La-substituted wurtzite AlN (33.3% cation-site substitution), (0001) film, +3% epitaxial strain, one Al32La16N48 SQS supercell by r2SCAN+rVV10 -> calculated density 4.712 g/cm³, effective polar phonon frequency (⊥ c) 364 cm⁻¹, effective polar phonon frequency for E ∥ c 359 cm⁻¹
bare Co(0001) as against amorphous SiO2 with 4.1 × 10¹⁴ OH/cm², initial uptake of tricarbonyl(trimethylenemethane)ruthenium after the inhibitor acetic acid (100 Pa; a layer with a one-molecule gap in each cell wherever it stays), precursor gas at 10 Pa by transition-state theory on r2SCAN+rVV10 (no better than guessing on published processes) (remark: this method missed its lab check on sticking probabilities; first steps on ideal surfaces, not a film's selectivity; one patch of a glass that a learned potential made; the reference surface relaxed to a lower form; the slab has a lower form; this approach missed its lab check on selectivity) -> log10 of the uptake rate ratio of Co(0001) to SiO2 at 150 °C 1.4
c-Si, arsenic–arsenic defect pair (As_Si–As_Si), minimum-energy configuration at every charge state by HSEsol (remark: the pair may not be bound) -> (1+/0) CTL above the VBM 0.79 eV, pressure coefficient of ε(+1/0) − EV -5 meV/GPa, pressure dependence of the (+1/0) level depth below EC, d(EC − ET)/dP -12 meV/GPa
gas-phase reaction MoCl5 + HF → MoFCl4 + HCl by transition-state theory on ωB97M(2)//PBE0-D3(BJ) (remark: not checked against measurements; the barrier from the reactants' complex may be much higher) -> log10 of the pseudo-first-order rate constant in s⁻¹ at 100 Pa of co-reactant and 200 °C 0.4, log10 of the pseudo-first-order rate constant in s⁻¹ at 100 Pa of co-reactant and 300 °C 0.9, log10 of the pseudo-first-order rate constant in s⁻¹ at 100 Pa of co-reactant and 400 °C 1.2